## Si: silicon with 1 As and 1 C added, and 3 Si removed, structure 72c75f
PBEsol results
energy from the start: -0.35 eV